[r2SCAN+rVV10] dried amorphous SiO₂ surface with strained, exposed Si and a free OH density of 1.4 nm⁻², C atom (in C4H8O; bonded to 2 H and 2 C; one of 2 alike) of reacted butanal (inserted into a surface Si-O bond), adsorbate coverage of 0.69 per nm² (remark: one small patch, and a learned potential made the glass; the surface is metastable, as it has a lower form; other products may be lower): C-H bond distance = 1.09 Å, C-C bond distance = 1.52 Å, height z (z = 0 at the top heavy atom of the adsorbate-free surface) = 0.9 Å
[r2SCAN+rVV10] bare (0001)-oriented ruthenium surface, C atom (in C10H9Ru; bonded to H, 2 C and Ru; one of 7 alike) of the adsorbed product of the step RuCp2 → C10H9Ru* + H* (RuCp2 dissociates at a C-H bond of a ring), adsorbate coverage of 0.99 per nm² (remark: the product may have lower forms): C-H bond distance = 1.08 Å, C-C bond distance = 1.43 Å, C-Ru bond distance = 2.18 Å, height z (z = 0 at the top heavy atom of the adsorbate-free surface) = 5.4 Å
[r2SCAN+rVV10] clean Si(100)-p(2×2) with buckled dimers, C atom (in C2H5; bonded to 3 H and C) of reacted AlEt3 (split into C4H10Al (on Si) and C2H5 (on Si)), adsorbate coverage of 0.85 per nm² (remark: other products may be lower): C-H bond distance = 1.09 Å, C-C bond distance = 1.53 Å, height z (z = 0 at the top heavy atom of the adsorbate-free surface) = 1.4 Å
[r2SCAN+rVV10] bare alpha-Al₂O₃ (0001), C atom (bonded to 3 H and N; one of 4 alike) of intact adsorbed Hf(NEtMe)4, adsorbate coverage of 0.73 per nm²: C-H bond distance = 1.09 Å, C-N bond distance = 1.48 Å, height z (z = 0 at the top heavy atom of the adsorbate-free surface) = 2.8 Å
[r2SCAN+rVV10] bare (110)-oriented molybdenum surface, C atom (bonded to H and 2 C, and to 3 Mo of the surface) of intact adsorbed HfCp2Me2, adsorbate coverage of 0.89 per nm² (remark: partly dissociated, with a bond stretched by over 18%; at best metastable, as a reacted form is lower): C-H bond distance = 1.15 Å, shortest C-C bond distance = 1.48 Å, longest C–C bond = 1.49 Å, shortest C–Mo bond length to the surface = 2.40 Å, d_max(C–Mo) to the surface = 2.47 Å, height z (z = 0 at the top heavy atom of the adsorbate-free surface) = 1.9 Å